Computed values

clean (110) surface of molybdenum, surface Mo atom (bonded to H and 10 Mo; level with the adsorbate-free surface's top heavy atom; one of 3 alike) beside adsorbed atomic H, coverage 0.89 per nm² by r²SCAN on r²SCAN+rVV10 geometries => ground-state q_Bader(Mo) 0.09 e, Mo Bader charge (core-hole state, incl. hole charge) -0.34 e, range (max − min) of Mo 3d5/2 shifts over like atoms in the initial-state approximation 0.05 eV